DFT results

Mg6Cu16Si7 (magnesium copper silicide) (Fm-3m), (110)-oriented surface by r2SCAN meta-GGA → surface energy per unit area 1.2 J m-2
Nd3TaO7 (Cmcm), (110) surface by r2SCAN+rVV10 → surface energy per unit area 1.3 J m-2
Rb3AlO3 (rubidium aluminum oxide) (C2/m), (13-1)-oriented surface by r2SCAN meta-GGA → surface energy per unit area 0.4 J m-2
SrZnCl4 (strontium zinc chloride) (I41/a), (101)-oriented surface by r2SCAN meta-GGA → surface energy per unit area 0.3 J m-2
Au-In-Bi compound Au3InBi2 (Cmcm), (110)-oriented surface by r2SCAN+rVV10 → surface energy per unit area 0.8 J m-2
CaCu4P2 (calcium copper phosphide) (P42/mnm), (211)-oriented surface by r2SCAN meta-GGA → surface energy per unit area 1.0 J m-2
InGa2AlO6 (Pna21), (001) surface by r2SCAN meta-GGA (remark: may be polar) → surface energy per unit area 1.6 J m-2
Sr3Cu4Zn4 (Immm), (112) surface by r2SCAN meta-GGA → surface energy per unit area 0.8 J m-2
Zr3SnO8 (P2), (11-1) surface by r2SCAN meta-GGA → surface energy per unit area 1.4 J m-2
SrPd4Si2 (strontium palladium silicide) (P42/mnm), (201)-oriented surface by r2SCAN meta-GGA → surface energy per unit area 1.2 J m-2
Ag3SbSe4 (Pmn21), (110) surface by r2SCAN+rVV10 → surface energy per unit area 0.3 J m-2
As4CdSi2Zn (I-4), (110)-oriented surface by r2SCAN+rVV10 → surface energy per unit area 0.8 J m-2
CsSc(SO4)2 (P-3m1), (0001) surface by r2SCAN+rVV10 (remark: may be polar) → surface energy per unit area 1.1 J m-2
inverse spinel Mg2O4Sn (Imma), (101)-oriented surface by r2SCAN meta-GGA → surface energy per unit area 1.6 J m-2
WC-type HfS, (10-11)-oriented surface by r2SCAN meta-GGA → surface energy per unit area 1.8 J m-2
Cd2Hg2Se3Te (C2), (210)-oriented surface by r2SCAN+rVV10 → surface energy per unit area 0.4 J m-2
CsMo6Se7 (R-3), (10-10) surface by r2SCAN meta-GGA → surface energy per unit area 0.3 J m-2
RbIr4Sb12 (rubidium iridium antimonide) (Im-3), (100)-oriented surface by r2SCAN meta-GGA → surface energy per unit area 0.8 J m-2
Ba3IrO5 (barium iridium oxide) (Immm), (011)-oriented surface by r2SCAN meta-GGA → surface energy per unit area 0.7 J m-2
Hf2ZrN (hafnium zirconium nitride) (P63/mmc), (21-30)-oriented surface by r2SCAN meta-GGA → surface energy per unit area 2.0 J m-2
AlCuSSe (Cc), (010)-oriented surface by r2SCAN meta-GGA → surface energy per unit area 0.5 J m-2
Ti8CN7 (Fm-3m), (100) surface by r2SCAN meta-GGA → surface energy per unit area 1.5 J m-2
Bi4O4Se3 (Cm), (110) surface by r2SCAN meta-GGA → surface energy per unit area 0.4 J m-2
CdZn7O8 (cadmium zinc oxide) (P3m1), (21-30)-oriented surface by r2SCAN meta-GGA → surface energy per unit area 1.1 J m-2